First-principles data

formula & symmetry & method & B_AFQMC [GPa] & AFQMC equilibrium volume [Å^3/atom] & relative change in cell volume on going from DFT to auxiliary-field QMC [%] \\
\hline
double perovskite Ba2CaTeO6 & - & AFQMC on the volume (with the RPA's size correction) & 118.4 & 14.72 & -1.0 \\
double perovskite Ca2ScNbO6 & - & AFQMC on the volume (with the RPA's size correction) & 165 & 12.14 & -0.3 \\
Ba3In2O5F2 & I4/mmm & AFQMC on the volume (with the RPA's size correction) & 96.1 & 16.55 & -0.9 \\
CuBS2 & I-42d & AFQMC on the volume (with the RPA's size correction) & 115.9 & 14.07 & 0.1 \\